{"compound": "CaGe2O5", "space_group": "P-1, no. 2", "system": "substitutional rhenium impurity at the germanium site (site 1 of 3), substituted fraction x = 1/8", "method": "DFT-r2SCAN", "remark": "doubtful: two programs disagree under PBEsol", "largest atomic spin magnetic moment [μ_B]": 1.673}
{"compound": "MnAu4Ag", "space_group": "P4/mmm, no. 123", "system": "(101) facet, t_film = 9.4 Å", "method": "r2SCAN+rVV10", "remark": "not the ground state", "largest atomic spin magnetic moment [μ_B]": 4.356}